Relaxed structures from a DFT study of In on P's site near the interface of Al2O3 on In-terminated InP(001)

They can include metastable forms and reference structures, such as a clean host or a free molecule. Learned potentials proposed many of the starting structures, and made any amorphous part.

A periodic cell (Al58H2In57O98P47, charge +1, net moment 1 μB), relaxed in r2SCAN:
262
Lattice="11.8136 0 0 0 11.8136 0 0.3338 0.4991 31.6408" pbc="T T T"
In 0.54 0.089 0.055
O 7.881 10.837 0.107
In 2.742 3.272 0.2
In 11.499 6.226 0.157
In 6.023 11.81 0.402
In 8.931 9.214 0.867
In 2.914 8.972 1.021
P 4.634 4.734 1.406
P 7.412 1.726 1.649
P 10.104 4.613 1.567
P 1.49 1.722 1.821
P 7.294 7.519 1.751
P 10.667 10.743 1.84
P 1.365 7.248 1.965
P 4.491 10.625 2.017
In 11.556 3.133 3.028
In 5.953 3.279 3.068
In 8.962 0.276 3.152
In 3.498 6.096 3.176
In 8.809 6.104 3.217
In 0.055 9.077 3.312
In 6.02 9.081 3.342
In 2.925 0.329 3.365
In 1.451 4.757 4.463
P 10.29 1.749 4.736
P 4.555 1.79 4.669
P 7.362 4.658 4.725
P 10.299 7.614 4.71
P 7.507 10.63 4.686
P 4.526 7.703 4.819
P 1.528 10.565 4.79
In 5.993 0.254 6.183
In 11.838 0.293 6.163
In 8.844 3.214 6.217
In 6.013 6.2 6.238
In 8.916 9.161 6.222
In 3.277 3.181 6.336
In 11.691 6.224 6.337
In 2.983 9.129 6.28
P 1.528 1.819 7.61
P 7.409 1.733 7.716
P 10.291 4.675 7.748
P 1.489 7.652 7.722
P 7.449 7.698 7.714
P 4.486 10.634 7.686
P 10.398 10.634 7.686
P 4.546 4.776 7.772
In 2.998 0.307 9.15
In 8.912 0.268 9.185
In 5.987 3.223 9.232
In 11.857 3.234 9.174
In 2.97 6.195 9.211
In 8.884 6.218 9.223
In 5.944 9.156 9.19
In 11.839 9.162 9.197
P 10.4 1.74 10.65
P 1.506 10.655 10.633
P 4.46 1.766 10.651
P 1.494 4.72 10.656
P 7.434 4.73 10.687
P 4.484 7.648 10.654
P 10.396 7.662 10.677
P 7.437 10.609 10.657
In 5.978 0.303 12.121
In 2.975 3.248 12.12
In 8.945 3.25 12.123
In 2.959 9.117 12.074
In 8.898 9.122 12.146
In 11.846 0.27 12.182
In 5.961 6.194 12.183
In 11.853 6.181 12.185
P 4.462 10.581 13.481
P 1.49 1.817 13.606
P 7.458 1.803 13.575
P 4.466 4.69 13.602
P 1.514 7.685 13.631
P 10.342 10.591 13.634
P 10.399 4.68 13.657
P 7.489 7.623 13.66
In 3.027 0.28 14.918
In 5.982 9.206 14.984
In 8.906 0.334 15.09
In 5.935 3.208 15.088
In 2.988 6.157 15.069
In 11.756 9.059 15.139
In 11.833 3.22 15.209
In 8.944 6.107 15.197
P 4.607 7.614 16.446
P 1.412 10.763 16.371
P 4.635 1.492 16.452
P 7.277 10.793 16.479
P 7.424 4.594 16.65
P 1.562 4.725 16.606
P 10.398 1.67 16.681
P 10.491 7.473 16.752
In 2.966 9.142 17.458
In 8.812 9.138 17.555
In 3.033 2.945 17.66
In 6.309 6.448 17.972
In 0.32 0.425 18.195
In 8.828 3.004 18.197
O 1.478 7.969 18.352
In 6.029 0.355 18.472
In 0.482 6.172 18.487
O 7.283 8.124 18.603
O 1.489 2.032 18.775
O 7.764 1.405 19.151
O 4.426 3.309 19.153
H 9.583 4.094 19.306
O 2.64 10.165 19.311
O 8.59 10.253 19.37
O 3.326 5.973 19.664
Al 1.282 9.008 19.746
O 4.285 0.676 19.752
O 5.6 10.246 19.809
O 0.665 4.585 19.914
Al 7.108 9.301 19.93
Al 4.559 4.815 19.997
O 6.031 5.823 19.965
O 11.38 9.333 19.982
O 11.516 11.778 20.116
Al 1.081 2.906 20.239
Al 10.069 10.657 20.334
Al 3.945 10.841 20.327
O 11.696 6.933 20.623
Al 4.341 2.222 20.744
Al 7.923 1.405 20.965
O 11.366 2.458 21
O 6.21 2.159 21.127
Al 3.035 6.79 21.143
O 2.229 8.316 21.089
O 2.557 2.913 21.222
O 9.489 0.443 21.344
Al 0.395 5.481 21.402
O 7.112 8.23 21.388
Al 6.154 6.708 21.54
Al 10.922 8.328 21.493
O 4.709 4.002 21.583
O 9.528 9.543 21.614
O 8.486 3.048 21.702
Al 11.33 0.795 21.815
O 3.149 10.625 21.99
Al 10.212 3.245 22.132
Al 6.648 3.661 22.126
O 2.062 5.629 22.137
O 4.489 6.883 22.136
O 7.256 11.933 22.14
O 4.227 1.155 22.34
O 10.873 4.873 22.402
O 1.203 0.884 22.548
Al 3.017 4.051 22.586
O 6.866 5.426 22.55
O 9.818 7.374 22.624
Al 2.122 9.233 22.623
Al 8.427 8.558 22.682
O 0.3 9.045 22.668
Al 5.902 1.051 22.81
Al 8.902 11.5 23.015
Al 2.814 12.107 22.997
O 10.798 11.454 23.229
O 10.925 2.27 23.438
O 6.437 2.66 23.577
Al 10.185 6.009 23.645
O 1.56 3.698 23.758
O 2.84 8.076 23.784
O 4.097 4.709 23.875
O 8.497 9.968 23.868
Al 0.989 2.014 23.955
Al 3.77 6.53 23.975
O 7.568 7.688 24.023
Al 11.728 10.202 23.977
O 8.752 1.098 24.162
Al 7.15 6.005 24.25
O 1.744 10.309 24.238
O 8.87 5.174 24.437
O 2.743 1.192 24.549
O 6.075 0.417 24.588
O 11.665 6.338 24.59
Al 7.251 1.724 24.811
O 5.279 6.825 24.841
Al 1.127 5.079 24.861
Al 10.23 1.607 25.091
Al 2.36 8.947 25.251
Al 8.134 8.934 25.293
O 12.018 1.402 25.409
Al 4.99 4.483 25.376
O 6.722 4.731 25.412
O 2.559 5.931 25.381
O 10.953 9.537 25.409
O 6.326 9.548 25.579
O 9.406 7.568 25.753
Al 8.458 4.108 25.877
Al 11.324 7.739 25.87
O 10.153 3.288 25.973
Al 5.376 8.144 26.032
Al 3.658 1.339 26.058
O 4.578 2.902 26.132
Al 6.046 11.218 26.052
O 7.762 2.482 26.262
O 1.002 4.245 26.443
O 1.206 8.29 26.388
O 3.697 8.713 26.36
O 9.691 0.442 26.493
O 4.53 11.761 26.756
O 8.552 9.698 26.906
Al 10.229 10.491 26.878
Al 0.729 0.933 26.98
O 4.459 5.274 26.988
Al 2.585 5.046 27.13
Al 11.377 3.55 27.228
O 11.062 6.503 27.193
Al 9.298 6.62 27.23
O 6.533 7.432 27.227
O 12.037 11.134 27.227
O 2.366 1.388 27.311
O 8.61 5.025 27.415
O 6.904 12.058 27.405
Al 8.387 1.265 27.595
Al 2.573 8.038 27.739
Al 4.777 3.594 27.888
O 11.529 1.956 28.041
O 1.903 6.38 28.103
Al 5.525 6.292 28.235
Al 7.631 8.828 28.259
O 3.038 3.749 28.372
O 10.791 9.391 28.413
Al 12.062 6.097 28.547
O 4.13 7.498 28.538
Al 5.354 12.108 28.527
O 4.855 2.023 28.63
O 6.117 4.592 28.626
O 6.061 9.665 28.631
O 8.823 7.445 28.66
Al 0.408 10.308 28.746
O 8.517 2.65 28.788
O 11.64 4.393 28.814
Al 3.044 1.868 28.937
Al 7.845 4.238 28.856
O 1.994 9.472 28.855
O 9.207 12.097 29.038
Al 10.683 1.15 29.4
O 3.658 11.893 29.365
Al 5.15 8.517 29.561
Al 10.006 8.363 29.672
O 11.476 7.084 29.803
O 8.463 9.514 29.778
O 6.132 7.078 29.886
O 11.82 11.653 29.885
Al 3.003 10.44 29.993
Al 8.031 11.185 29.989
O 6.429 11.993 30.005
O 1.739 2.122 30.161
Al 0.551 3.455 30.156
O 8.14 4.847 30.529
O 10.913 2.418 30.704
O 4.152 9.302 30.737
H 4.299 2.92 30.924
O 1.257 4.705 31.19
O 10.371 8.396 31.432
O 2.088 10.736 31.465
In 9.248 3.443 31.622
In 6.892 6.232 31.575

A periodic cell (Al58H2In57O98P47, charge +2), relaxed in r2SCAN:
262
Lattice="11.8136 0 0 0 11.8136 0 0.3338 0.4991 31.6408" pbc="T T T"
In 0.567 0.108 0.078
In 11.414 6.151 0.15
O 7.865 10.832 0.134
In 2.738 3.312 0.196
In 5.976 11.761 0.431
In 8.941 9.215 0.86
In 2.898 8.911 1.031
P 9.925 4.505 1.417
P 4.622 4.775 1.412
P 7.392 1.722 1.575
P 7.295 7.545 1.765
P 10.689 10.747 1.818
P 1.489 1.815 1.881
P 1.325 7.173 1.973
P 4.443 10.593 2.04
In 11.366 3.128 2.941
In 5.96 3.279 3.02
In 8.95 0.284 3.086
In 8.803 6.044 3.146
In 3.563 6.169 3.197
In 0.074 9.071 3.287
In 6.025 9.095 3.348
In 2.914 0.343 3.375
In 1.396 4.757 4.262
P 4.581 1.786 4.641
P 10.278 7.6 4.64
P 10.263 1.725 4.72
P 7.357 4.647 4.698
P 7.524 10.643 4.658
P 1.521 10.561 4.779
P 4.562 7.726 4.859
In 6.004 0.253 6.17
In 11.834 0.289 6.15
In 8.816 3.191 6.19
In 6.035 6.177 6.246
In 8.913 9.16 6.2
In 3.26 3.19 6.265
In 2.986 9.151 6.274
In 11.562 6.33 6.385
P 1.539 1.814 7.574
P 7.415 1.716 7.713
P 10.307 4.632 7.71
P 4.539 4.749 7.739
P 1.509 7.608 7.676
P 7.471 7.686 7.701
P 4.503 10.629 7.676
P 10.405 10.615 7.665
In 3.009 0.306 9.132
In 8.922 0.248 9.181
In 5.98 3.204 9.217
In 11.885 3.21 9.17
In 2.986 6.159 9.206
In 8.899 6.202 9.216
In 5.956 9.142 9.183
In 11.842 9.141 9.182
P 10.413 1.725 10.633
P 4.463 1.753 10.644
P 4.492 7.631 10.634
P 1.522 10.633 10.601
P 7.446 10.593 10.649
P 1.502 4.705 10.65
P 7.444 4.708 10.661
P 10.413 7.641 10.664
In 5.985 0.289 12.118
In 2.984 3.233 12.123
In 8.954 3.233 12.116
In 2.97 9.103 12.067
In 8.908 9.107 12.141
In 11.859 0.248 12.168
In 5.974 6.179 12.171
In 11.865 6.165 12.19
P 4.47 10.568 13.473
P 1.497 1.798 13.596
P 7.465 1.79 13.567
P 4.481 4.677 13.593
P 7.498 7.606 13.648
P 1.527 7.673 13.625
P 10.356 10.575 13.621
P 10.406 4.664 13.651
In 3.037 0.268 14.919
In 5.993 9.194 14.981
In 8.916 0.319 15.083
In 5.946 3.195 15.091
In 3.004 6.145 15.067
In 11.767 9.047 15.139
In 11.839 3.203 15.209
In 8.955 6.096 15.197
P 4.618 7.604 16.445
P 1.421 10.753 16.368
P 4.643 1.48 16.455
P 7.287 10.782 16.474
P 7.435 4.583 16.65
P 1.576 4.709 16.599
P 10.402 1.655 16.679
P 10.502 7.463 16.749
In 2.98 9.136 17.46
In 8.822 9.129 17.556
In 3.043 2.931 17.674
In 6.32 6.437 17.974
In 0.33 0.415 18.197
In 8.832 2.987 18.202
O 1.487 7.967 18.349
In 6.034 0.346 18.481
In 0.511 6.16 18.487
O 7.291 8.117 18.601
O 1.49 2.026 18.783
O 7.757 1.403 19.17
O 4.433 3.306 19.163
H 9.59 4.07 19.315
O 2.645 10.166 19.309
O 8.588 10.254 19.366
O 3.32 5.967 19.669
Al 1.285 9.005 19.743
O 4.296 0.678 19.77
O 5.604 10.246 19.805
O 0.666 4.578 19.919
Al 7.111 9.296 19.926
Al 4.558 4.815 20.004
O 6.029 5.825 19.968
O 11.383 9.336 19.974
O 11.508 11.782 20.117
Al 1.084 2.901 20.249
Al 10.064 10.656 20.332
Al 3.947 10.841 20.331
O 11.708 6.936 20.623
Al 4.349 2.223 20.762
Al 7.92 1.413 20.984
O 11.372 2.457 21.023
Al 3.034 6.791 21.146
O 2.235 8.321 21.089
O 6.213 2.17 21.159
O 2.561 2.909 21.23
O 9.485 0.447 21.359
Al 0.398 5.482 21.403
O 7.113 8.233 21.39
Al 6.155 6.711 21.541
Al 10.926 8.329 21.487
O 4.707 4.008 21.595
O 9.533 9.54 21.608
O 8.489 3.053 21.723
Al 11.331 0.788 21.811
O 3.15 10.635 21.993
Al 10.216 3.249 22.148
Al 6.658 3.668 22.149
O 2.062 5.631 22.145
O 4.489 6.882 22.138
O 7.258 11.955 22.18
O 4.234 1.166 22.369
O 10.876 4.879 22.407
O 1.2 0.887 22.561
Al 3.022 4.053 22.589
O 6.868 5.435 22.561
O 9.82 7.379 22.623
Al 2.124 9.24 22.621
Al 8.431 8.567 22.679
O 0.302 9.058 22.662
Al 5.907 1.071 22.851
Al 8.899 11.527 23.041
Al 2.816 12.112 23.008
O 10.794 11.473 23.245
O 10.917 2.296 23.472
O 6.45 2.68 23.617
Al 10.186 6.016 23.642
O 1.564 3.701 23.76
O 2.844 8.083 23.782
O 4.096 4.711 23.887
O 8.504 9.979 23.869
Al 0.978 2.025 23.955
Al 3.773 6.535 23.973
O 7.573 7.701 24.028
Al 11.729 10.211 23.972
O 8.746 1.111 24.219
O 1.743 10.313 24.242
Al 7.143 6.021 24.258
O 8.874 5.188 24.451
O 6.074 0.446 24.641
O 2.747 1.182 24.569
O 11.663 6.35 24.591
Al 1.129 5.092 24.848
O 5.287 6.835 24.834
Al 7.248 1.75 24.873
Al 10.234 1.621 25.119
Al 2.359 8.949 25.249
Al 8.137 8.949 25.289
O 12.021 1.415 25.42
Al 4.994 4.475 25.379
O 6.725 4.74 25.425
O 2.552 5.951 25.375
O 10.953 9.549 25.407
O 6.332 9.565 25.585
O 9.407 7.59 25.759
Al 8.463 4.131 25.886
Al 11.325 7.747 25.867
O 10.147 3.294 26.014
Al 5.377 8.159 26.017
Al 3.679 1.33 26.066
O 4.593 2.898 26.147
Al 6.069 11.227 26.092
O 7.765 2.51 26.342
O 1.008 4.253 26.434
O 1.203 8.304 26.397
O 3.697 8.714 26.359
O 9.698 0.468 26.553
O 4.551 11.765 26.797
O 8.547 9.721 26.904
Al 10.231 10.496 26.87
Al 0.761 0.923 26.968
O 4.44 5.278 26.978
Al 2.578 5.055 27.12
Al 11.407 3.544 27.229
O 11.059 6.509 27.192
Al 9.299 6.643 27.231
O 6.514 7.451 27.233
O 12.047 11.133 27.222
O 2.388 1.378 27.323
O 8.598 5.051 27.419
O 6.925 12.077 27.455
Al 8.392 1.298 27.66
Al 2.573 8.041 27.736
Al 4.755 3.601 27.895
O 11.574 1.949 28.045
O 1.898 6.383 28.101
Al 5.49 6.32 28.231
Al 7.622 8.853 28.258
O 3.018 3.751 28.377
O 10.79 9.394 28.404
Al 12.058 6.098 28.544
O 6.068 4.627 28.633
O 4.115 7.511 28.551
O 6.052 9.692 28.639
Al 5.352 12.115 28.554
O 4.854 2.036 28.658
O 8.808 7.466 28.657
Al 0.432 10.275 28.72
Al 7.788 4.346 28.848
O 11.638 4.389 28.816
O 2.013 9.466 28.867
Al 3.047 1.865 28.951
O 8.444 2.729 28.969
O 9.218 12.178 29.109
Al 10.787 1.08 29.389
O 3.656 11.901 29.4
Al 5.141 8.537 29.562
Al 10.001 8.369 29.664
O 11.469 7.089 29.797
O 8.474 9.549 29.765
O 6.125 7.106 29.889
O 11.89 11.6 29.888
Al 2.995 10.448 30.022
Al 8.033 11.21 30.011
O 6.428 12.007 30.032
O 1.752 2.118 30.194
Al 0.549 3.447 30.157
O 8.11 4.943 30.507
O 10.944 2.36 30.68
O 4.148 9.305 30.756
H 4.308 2.951 30.955
O 1.241 4.703 31.192
In 9.053 3.218 31.251
O 10.337 8.368 31.43
O 2.104 10.74 31.517
In 6.899 6.295 31.586

A periodic cell (Al58H2In57O98P47, charge +3, net moment 1 μB), relaxed in r2SCAN:
262
Lattice="11.8136 0 0 0 11.8136 0 0.3338 0.4991 31.6408" pbc="T T T"
O 7.5 10.626 0.02
In 8.953 2.958 0.124
In 2.687 3.169 0.13
In 11.612 6.147 0.128
In 5.891 0.09 0.286
In 8.817 9.131 0.545
In 2.881 9.126 0.966
P 4.563 4.64 1.385
P 7.361 1.69 1.647
P 10.197 4.629 1.664
P 7.294 7.452 1.71
P 10.525 10.684 1.678
P 1.46 1.714 1.863
P 1.389 7.325 1.868
P 4.48 10.691 2.022
In 3.498 6.265 2.949
In 11.417 2.911 3.017
In 8.888 0.178 3.093
In 5.91 3.24 3.079
In 8.776 6.082 3.219
In 5.992 9.04 3.246
In 11.792 9.1 3.191
In 2.881 0.289 3.4
In 1.531 4.678 4.394
P 4.504 1.762 4.686
P 7.336 4.615 4.707
P 10.301 7.591 4.651
P 1.452 10.509 4.75
P 7.467 10.55 4.662
P 10.212 1.631 4.772
P 4.495 7.654 4.776
In 5.969 0.189 6.178
In 11.795 0.193 6.187
In 8.78 3.16 6.215
In 5.97 6.136 6.211
In 2.945 9.094 6.224
In 8.88 9.103 6.219
In 11.567 6.302 6.406
In 3.259 2.976 6.489
P 1.46 1.697 7.667
P 7.376 1.668 7.71
P 10.292 4.598 7.707
P 4.492 4.722 7.746
P 1.499 7.583 7.688
P 7.414 7.626 7.685
P 4.454 10.564 7.657
P 10.353 10.555 7.696
In 2.99 0.208 9.188
In 8.883 0.214 9.202
In 5.959 3.164 9.234
In 11.835 3.182 9.217
In 2.954 6.132 9.239
In 8.86 6.165 9.213
In 5.924 9.099 9.182
In 11.81 9.095 9.205
P 4.438 1.711 10.646
P 4.47 7.601 10.646
P 1.484 10.572 10.637
P 10.37 1.686 10.654
P 1.472 4.674 10.666
P 7.418 4.674 10.664
P 10.374 7.595 10.666
P 7.407 10.553 10.65
In 5.966 0.26 12.135
In 2.964 3.201 12.133
In 8.926 3.205 12.137
In 2.953 9.062 12.099
In 8.881 9.078 12.148
In 11.831 0.22 12.193
In 11.835 6.138 12.209
In 5.955 6.154 12.184
P 4.451 10.543 13.483
P 1.478 1.772 13.599
P 7.442 1.763 13.578
P 4.459 4.652 13.593
P 1.499 7.643 13.638
P 10.327 10.546 13.628
P 10.38 4.639 13.66
P 7.477 7.583 13.654
In 3.021 0.25 14.93
In 5.982 9.181 14.995
In 8.907 0.304 15.098
In 5.929 3.183 15.099
In 2.991 6.126 15.075
In 11.83 3.187 15.216
In 8.932 6.075 15.207
In 11.753 9.035 15.153
P 4.601 7.593 16.446
P 1.404 10.743 16.375
P 4.63 1.468 16.452
P 7.278 10.77 16.482
P 1.555 4.705 16.6
P 10.403 1.639 16.68
P 7.411 4.577 16.655
P 10.476 7.453 16.753
In 2.963 9.124 17.468
In 8.818 9.131 17.582
In 3.04 2.937 17.661
In 6.315 6.452 17.978
In 0.339 0.416 18.215
In 8.84 2.994 18.19
O 1.464 7.965 18.357
In 6.034 0.353 18.484
In 0.459 6.174 18.474
O 7.275 8.132 18.618
O 1.495 2.038 18.778
O 7.778 1.399 19.144
O 4.435 3.323 19.142
H 9.62 4.104 19.263
O 2.628 10.169 19.304
O 8.593 10.254 19.388
O 4.28 0.691 19.74
O 3.374 6.01 19.654
Al 1.266 9.004 19.752
O 5.597 10.262 19.809
O 0.694 4.613 19.908
Al 7.105 9.316 19.944
Al 4.582 4.828 19.987
O 6.063 5.827 19.972
O 11.362 9.342 19.986
O 11.527 11.785 20.131
Al 1.095 2.927 20.236
Al 10.071 10.675 20.348
Al 3.934 10.857 20.317
O 11.71 6.964 20.639
Al 4.346 2.237 20.733
Al 7.942 1.415 20.958
O 11.373 2.48 20.981
O 6.222 2.163 21.113
Al 3.07 6.824 21.129
O 2.241 8.338 21.091
O 2.571 2.947 21.221
O 9.503 0.462 21.351
Al 0.435 5.511 21.397
O 7.129 8.252 21.409
Al 6.18 6.724 21.538
Al 10.923 8.353 21.51
O 4.739 4.02 21.572
O 8.499 3.07 21.675
O 9.535 9.587 21.659
Al 11.332 0.825 21.819
O 3.15 10.657 21.982
Al 10.225 3.274 22.109
Al 6.662 3.678 22.099
O 2.1 5.666 22.13
O 4.519 6.936 22.141
O 7.27 11.942 22.133
O 4.236 1.181 22.326
O 10.908 4.895 22.388
O 1.204 0.914 22.541
O 6.908 5.443 22.541
Al 3.045 4.084 22.586
O 9.818 7.397 22.646
Al 2.131 9.267 22.617
Al 8.428 8.584 22.713
O 0.311 9.08 22.671
Al 5.916 1.081 22.776
Al 8.907 11.505 23.02
Al 2.817 12.146 22.983
O 10.798 11.493 23.262
O 10.93 2.292 23.417
O 6.464 2.689 23.555
Al 10.246 6.023 23.632
O 1.573 3.74 23.759
O 4.126 4.777 23.846
O 2.854 8.119 23.791
Al 0.998 2.052 23.944
Al 3.783 6.583 23.936
O 8.49 9.984 23.911
Al 11.746 10.239 23.979
O 7.556 7.7 24.063
O 8.749 1.113 24.169
Al 7.285 5.981 24.215
O 1.762 10.36 24.233
O 8.94 5.168 24.429
O 6.064 0.453 24.548
O 2.74 1.279 24.515
O 11.713 6.374 24.58
Al 7.247 1.753 24.796
Al 1.159 5.103 24.873
O 5.229 6.803 24.938
Al 10.246 1.608 25.06
Al 8.145 8.945 25.336
Al 2.387 9.01 25.25
O 12.025 1.443 25.407
Al 5.004 4.718 25.386
O 6.771 4.788 25.422
O 2.606 5.932 25.404
O 10.975 9.551 25.408
O 6.326 9.58 25.644
O 9.428 7.569 25.776
O 10.156 3.283 25.949
Al 8.481 4.098 25.873
Al 11.372 7.773 25.864
Al 3.625 1.505 26.02
Al 5.974 11.267 25.99
O 4.529 3.091 26.124
Al 5.389 8.159 26.08
O 7.739 2.484 26.283
O 1.249 8.329 26.386
O 3.727 8.806 26.365
O 9.702 0.435 26.49
O 1.005 4.304 26.474
O 4.488 11.901 26.708
Al 10.272 10.491 26.881
Al 0.704 0.995 26.996
O 8.607 9.677 26.965
Al 2.622 5.118 27.128
O 4.509 5.409 27.087
Al 11.36 3.584 27.216
O 11.139 6.517 27.17
Al 9.384 6.583 27.226
O 12.055 11.179 27.216
O 2.333 1.531 27.284
O 6.594 7.524 27.32
O 8.692 4.991 27.424
O 6.84 12.057 27.357
Al 8.364 1.191 27.551
Al 2.62 8.14 27.754
Al 4.802 3.723 27.878
O 11.497 2.005 28.068
O 2 6.46 28.119
Al 5.588 6.358 28.307
Al 7.826 8.734 28.32
Al 5.299 0.486 28.441
O 3.052 3.859 28.416
O 10.883 9.352 28.391
Al 0.343 6.113 28.503
O 4.236 7.7 28.548
O 4.833 2.164 28.607
O 6.224 4.619 28.626
O 8.954 7.367 28.705
O 8.75 2.595 28.761
O 11.629 4.441 28.807
Al 0.401 10.391 28.754
Al 3.02 1.986 28.896
Al 7.951 4.173 28.86
O 2.006 9.567 28.853
O 6.466 9.707 29.015
O 9.027 11.989 29.014
Al 10.412 1.253 29.337
O 3.627 12.01 29.286
Al 10.192 8.292 29.69
Al 5.264 8.597 29.665
O 11.643 7.1 29.785
O 11.665 11.744 29.835
O 8.741 9.446 29.918
Al 3.016 10.557 29.943
Al 7.749 10.984 29.853
O 6.331 12.156 29.909
O 6.111 7.061 29.979
Al 0.485 3.46 30.123
O 1.746 2.194 30.185
O 8.175 4.76 30.569
O 10.87 2.432 30.734
O 4.196 9.467 30.721
H 4.341 2.705 31.096
O 1.221 4.685 31.198
O 2.066 10.876 31.399
O 10.47 8.226 31.5
In 0.714 0.635 31.617
In 6.893 6.133 31.605
